formula; system; functional; ionization energy [eV]
GeSc₂Te₄; two-dimensional crystal, uniaxial ε = +2.4% along the shortest lattice translation; hybrid DFT (HSE06); 5.58
Mg₂SnBr₆; two-dimensional crystal; DFT-PBE; 6.22